Q: What does r²SCAN give for Y6PdSe5 [C2/m, no. 12]?
A: The shear modulus is 43.5 GPa, the Young's modulus is 109 GPa, the Poisson ratio is 0.25, the density is 5.92 g/cm³, the hydrostatic bulk modulus is 72.2 GPa and the universal anisotropy index is 0.80.

Q: What does HSE give for Fe5Sb(PO4)6 [P1, no. 1]?
A: The calculated least direct gap is 2.40 eV and the calculated band gap with spin-orbit coupling is 2.31 eV.

Task: estimate the r²SCAN+rVV10 result for Cu2Sb2S5 [C2/m].
Answer: volume 22 Å³/atom

Task: estimate the r²SCAN result for Pt5ZnTe [P4/mmm, no. 123].
Answer: resistivity times mean free path along worst axis 51.3 ×10⁻¹⁶ Ω m²